crystal; space group; method; net moment [μB per atom]
cubic Mo3Zn3B; No. 227; DFT (r2SCAN); 0.00